PBE run on orthorhombic In3Sb (space group Pmm2, no. 25), ε_biax = -2.4% in the (100) plane finished: average in-plane normal stress (+ tensile, − compressive) = -1.945 GPa
LDA run on trigonal Al6P5As (space group P3m1, no. 156), ε_biax = +2% in the (0001) plane finished: average volume per atom = 21 Å³/atom